[r2SCAN with semicore states] a-InGaZnO4 model prepared by cooling at 3 K/ps, In atom (bonded to 6 O at 2.09 to 2.29 Å) (the lower in coupling of 2 such), defect-free, melt-quenched sample 8 (remark: such values missed their lab check, which had only other elements; a learned potential made the glass): quadrupole coupling C_Q of ¹¹⁵In = -261 MHz
[rev-vdW-DF2] reaction Ru(dmbd)(CO)3* → Ru(CO)3* + dmbd* on Ru(0001), dmbd: 2,3-dimethylbutadiene (remark: this method missed its lab check; the path may rise further; only an estimate, as no saddle converged): energy of the transition state relative to the gas-phase reactant = -2.50 eV